Computed values

Ni2 Pt1 (No. 141) was studied in r2SCAN, where its ΔEf equals -0.10 eV/atom.
Lu2AgAl3 (R-3m) was studied in r2SCAN, where its atomic volume equals 19.3 A^3/atom.
Within r2SCAN, WRu2 (I41/amd) is found to have a rigidity modulus of 133 GPa and an E-modulus of 351 GPa.
Sr2FeTaO6 (P21/c) was studied in a search for hops corrected in HSE06 (with a learned potential, which alone relaxed some or all structures) (remark: here with no correction for the supercell's size), where its HSE06 3D percolation barrier for interstitial H migration equals 0.359 eV.
Mg15 S8 Sn1 Te8 (No. 5) was studied in HSEsol, where its atomic volume equals 27.5 A^3/atom.
CaCuF4 (I4/mcm) was studied in r2SCAN, where its ΔEf equals -3.06 eV/atom.
Within PBEsol, the (20-1) surface of Ti4C3 (C2/m) is found to have a work function of 4.19 eV.
C3 Cr2 Ta2(001) (No. 12) was studied in r2SCAN, where its specific surface energy equals 2.08 J m⁻².